1. solid Fe(C5H7O3)3 (C5H7O3 has SMILES COC(=O)C=C(C)[O-]), molecular crystal, space group P-1, 2 formula units per primitive cell, hypothetical packing copied from the Al analogue: PBE0-D4//rev-vdW-DF2 (remark: the same calculation in rev-vdW-DF2 missed its lab check on differences between like compounds; melting and decomposition are ignored; this method overstates metal-organics' vapor pressures, on average over tenfold) log10 vapour pressure (Pa) at 25 °C -2.7, log10 vapour pressure (Pa) at 100 °C 1.8, log10 vapour pressure (Pa) at 150 °C 3.8, log10 vapour pressure (Pa) at 200 °C 5.4, temperature for a sublimation pressure of 1 Torr 381 K
2. solid Fe(tBu-amd)2, molecular crystal, space group Aea2, 2 formula units per primitive cell: rev-vdW-DF2 (remark: this method missed its lab check on differences between like compounds; melting and decomposition are ignored; this method overstates metal-organics' vapor pressures, on average over tenfold; a very soft mode may overstate the entropy and pressure; this functional's sublimation energies depend on the pseudopotentials) log10 vapour pressure (Pa) at 50 °C -0.2
3. solid C9H27Ge3P (SMILES [CH3][Ge]([CH3])([CH3])[P]([Ge]([CH3])([CH3])[CH3])[Ge]([CH3])([CH3])[CH3]), molecular crystal, space group P21/c, 4 formula units per primitive cell, hypothetical packing copied from the Si analogue: r2SCAN-D4//rev-vdW-DF2 (remark: the same calculation in rev-vdW-DF2 missed its lab check on differences between like compounds; melting and decomposition are ignored) log10 vapour pressure (Pa) at 0 °C 1.0, log10 vapour pressure (Pa) at 25 °C 2.2, log10 vapour pressure (Pa) at 50 °C 3.3, log10 vapour pressure (Pa) at 100 °C 5.0, temperature for a sublimation pressure of 1 Torr 296 K
4. solid C18H45B3N6 (SMILES CC(C)N(B1NB(N(C(C)C)C(C)C)NB(N(C(C)C)C(C)C)N1)C(C)C), molecular crystal, space group Cc, 2 formula units per primitive cell: r2SCAN+rVV10//rev-vdW-DF2 (remark: the same calculation in rev-vdW-DF2 missed its lab check on differences between like compounds; melting and decomposition are ignored) log10 vapour pressure (Pa) at 25 °C -6.1, log10 vapour pressure (Pa) at 125 °C 0.0, log10 vapour pressure (Pa) at 175 °C 2.0, log10 vapour pressure (Pa) at 225 °C 3.6, temperature for a sublimation pressure of 1 Torr 452 K
5. solid Cd(C6H12N2)(Me)2 (C6H12N2 has SMILES C1CN2CCN1CC2), molecular crystal, space group Pnma, 4 formula units per primitive cell: rev-vdW-DF2 (remark: this method missed its lab check on differences between like compounds; melting and decomposition are ignored; this method overstates metal-organics' vapor pressures, on average over tenfold; a very soft mode may overstate the entropy and pressure; this functional's sublimation energies depend on the pseudopotentials) log10 vapour pressure (Pa) at 25 °C -2.7, log10 vapour pressure (Pa) at 75 °C 0.0, log10 vapour pressure (Pa) at 125 °C 1.9, log10 vapour pressure (Pa) at 175 °C 3.5, temperature for a sublimation pressure of 1 Torr 404 K
6. solid Ag(C8H23Si3)(C11H20N2) (C8H23Si3 has SMILES CC[Si-]([Si](C)(C)C)[Si](C)(C)C, C11H20N2 has SMILES CC(C)(C)n1[c-][n+](C(C)(C)C)cc1), molecular crystal, space group P-1, 2 formula units per primitive cell: r2SCAN-D4//rev-vdW-DF2 (remark: the same calculation in rev-vdW-DF2 missed its lab check on differences between like compounds; melting and decomposition are ignored; this method overstates metal-organics' vapor pressures, on average over tenfold; a very soft mode may overstate the entropy and pressure) log10 vapour pressure (Pa) at 150 °C 2.7, log10 vapour pressure (Pa) at 200 °C 4.4, log10 vapour pressure (Pa) at 250 °C 5.8
7. solid Al(C5H7O3)3 (C5H7O3 has SMILES COC(=O)C=C(C)[O-]), molecular crystal, space group P-1, 2 formula units per primitive cell: r2SCAN+rVV10//rev-vdW-DF2 (remark: the same calculation in rev-vdW-DF2 missed its lab check on differences between like compounds; melting and decomposition are ignored) log10 vapour pressure (Pa) at 25 °C -5.2, log10 vapour pressure (Pa) at 75 °C -1.5, log10 vapour pressure (Pa) at 125 °C 1.2, log10 vapour pressure (Pa) at 175 °C 3.3
8. solid C4N4S4Si (SMILES S=C=N[Si](N=C=S)(N=C=S)N=C=S), molecular crystal, space group I41/a, 8 formula units per primitive cell: rev-vdW-DF2 (remark: this method missed its lab check on differences between like compounds; melting and decomposition are ignored; a very soft mode may overstate the entropy and pressure; this functional's sublimation energies depend on the pseudopotentials) log10 vapour pressure (Pa) at 25 °C -0.1, log10 vapour pressure (Pa) at 75 °C 2.6, log10 vapour pressure (Pa) at 125 °C 4.6, temperature for a sublimation pressure of 1 Torr 339 K
9. solid Ni(tmeda)(acac)2, molecular crystal, space group Pc, 2 formula units per primitive cell: r2SCAN-D4//rev-vdW-DF2 (remark: the same calculation in rev-vdW-DF2 missed its lab check on differences between like compounds; melting and decomposition are ignored; this method overstates metal-organics' vapor pressures, on average over tenfold) log10 vapour pressure (Pa) at 25 °C -0.3, log10 vapour pressure (Pa) at 50 °C 1.2, log10 vapour pressure (Pa) at 100 °C 3.5, log10 vapour pressure (Pa) at 150 °C 5.2, temperature for a sublimation pressure of 1 Torr 342 K
10. solid Hf(C6H10NO2)2(OtBu)2 (C6H10NO2 has SMILES CC([O-])=CC(=O)N(C)C), molecular crystal, space group C2/c, 2 formula units per primitive cell, hypothetical packing copied from the Ti analogue: r2SCAN-D4//rev-vdW-DF2 (remark: the same calculation in rev-vdW-DF2 missed its lab check on differences between like compounds; melting and decomposition are ignored; this method overstates metal-organics' vapor pressures, on average over tenfold; a very soft mode may overstate the entropy and pressure) log10 vapour pressure (Pa) at 25 °C -2.3, log10 vapour pressure (Pa) at 75 °C 1.2, log10 vapour pressure (Pa) at 125 °C 3.7, log10 vapour pressure (Pa) at 175 °C 5.7, temperature for a sublimation pressure of 1 Torr 365 K
11. solid Ga2(C7H10F6NO2)2(Me)4 (C7H10F6NO2 has SMILES COCCNCC([O-])(C(F)(F)F)C(F)(F)F), molecular crystal, space group P21/c, 2 formula units per primitive cell, hypothetical packing copied from the In analogue: PBE0-D4//rev-vdW-DF2 (remark: the same calculation in rev-vdW-DF2 missed its lab check on differences between like compounds; melting and decomposition are ignored; this method overstates metal-organics' vapor pressures, on average over tenfold; the molecule's bonds changed as the crystal relaxed, so its structure may be wrong; the molecule's bonding changes as it leaves the crystal) log10 vapour pressure (Pa) at 25 °C 1.4, log10 vapour pressure (Pa) at 75 °C 3.7, log10 vapour pressure (Pa) at 125 °C 5.4, temperature for a sublimation pressure of 1 Torr 312 K
12. crystal of (tBuC<sub>5</sub>H4)2TiCl<sub>2</sub>, molecular crystal, space group P212121, 4 formula units per primitive cell: PBE0-D4//rev-vdW-DF2 (remark: the same calculation in rev-vdW-DF2 missed its lab check on differences between like compounds; melting and decomposition are ignored; this method overstates metal-organics' vapor pressures, on average over tenfold) log10 vapour pressure (Pa) at 25 °C -4.4, log10 vapour pressure (Pa) at 200 °C 3.3, log10 vapour pressure (Pa) at 250 °C 4.5, log10 vapour pressure (Pa) at 300 °C 5.5, temperature for a sublimation pressure of 1 Torr 435 K
13. solid Tl(C12H28NP2S2) (C12H28NP2S2 has SMILES CC(C)P(=S)(N=P([S-])(C(C)C)C(C)C)C(C)C), molecular crystal, space group P-1, 2 formula units per primitive cell: PBE0-D4//rev-vdW-DF2 (remark: the same calculation in rev-vdW-DF2 missed its lab check on differences between like compounds; melting and decomposition are ignored; this method overstates metal-organics' vapor pressures, on average over tenfold; the crystal's vibrations may need more k-points) log10 vapour pressure (Pa) at 25 °C -6.1, log10 vapour pressure (Pa) at 150 °C 1.0, log10 vapour pressure (Pa) at 200 °C 2.8, log10 vapour pressure (Pa) at 250 °C 4.2, temperature for a sublimation pressure of 1 Torr 453 K
14. solid Sn3(Me)6S3, molecular crystal, space group P21/c, 8 formula units per primitive cell: r2SCAN-D4//rev-vdW-DF2 (remark: the same calculation in rev-vdW-DF2 missed its lab check on differences between like compounds; melting and decomposition are ignored; this method overstates metal-organics' vapor pressures, on average over tenfold) log10 vapour pressure (Pa) at 25 °C -0.9, log10 vapour pressure (Pa) at 75 °C 1.7, log10 vapour pressure (Pa) at 125 °C 3.6, log10 vapour pressure (Pa) at 175 °C 5.0, temperature for a sublimation pressure of 1 Torr 359 K
15. solid Zn4(C5H9O2)4(Et)4 (C5H9O2 has SMILES [O-]CC1CCCO1), molecular crystal, space group I41/a, 2 formula units per primitive cell: r2SCAN+rVV10//rev-vdW-DF2 (remark: the same calculation in rev-vdW-DF2 missed its lab check on differences between like compounds; melting and decomposition are ignored) log10 vapour pressure (Pa) at 25 °C -9.9, log10 vapour pressure (Pa) at 175 °C -1.3, log10 vapour pressure (Pa) at 225 °C 0.5, log10 vapour pressure (Pa) at 275 °C 1.9, temperature for a sublimation pressure of 1 Torr 555 K